PBEsol predicts that hexagonal TiWAl in P63/mmc has a lowest optical phonon at the zone centre (negative if imaginary) of 27.25 cm⁻¹.
r2SCAN gives tetragonal La2Pd2PAsO2 in P4mm a lowest optical phonon at the zone centre (negative if imaginary) of 58.52 cm⁻¹.